- niobium in Im-3m, No. 229, vacancy-mediated migration of yttrium, substitutional on the Nb site, paired with V_Nb: optB86b-vdW on r2SCAN geometries (remark: not checked against measurements) migration barrier (in all three dimensions) 0.95 eV, top of the highest hop in which the guest moves (above the lowest guest-vacancy pair) 0.08 eV, solute-vacancy binding energy (positive if they attract) 0.96 eV
- diffusion of the interstitial C along the Σ5 (210)[001] symmetric tilt grain boundary in fluorite NiSi2: GGA-PBEsol (remark: not checked against measurements) migration barrier (along [001]) 2.00 eV, migration barrier (along [1-20]) 2.00 eV, migration barrier in the easiest direction minus the bulk's 1.51 eV, migration barrier in the easiest direction minus the bulk's, plus the segregation energy -1.08 eV
- niobium nitride in P-6m2, No. 187, vacancy-mediated migration of chromium, substitutional on the Nb site, paired with V_Nb: r²SCAN (remark: not checked against measurements; activation energies built on it missed their lab check) migration barrier (within the (001) plane) 2.52 eV, upper bound on the migration barrier (in all three dimensions) 3.43 eV, top of the highest hop in which the guest moves (above the lowest guest-vacancy pair) 1.90 eV
- diffusion of the interstitial B along the Σ11 (113)[1-10] symmetric tilt grain boundary in L12 Al3Sc: RPBE (remark: not checked against measurements) migration barrier (along [1-10]) 1.47 eV, migration barrier (along [33-2]) 2.17 eV, migration barrier in the easiest direction minus the bulk's -0.10 eV, migration barrier in the easiest direction minus the bulk's, plus the segregation energy -1.39 eV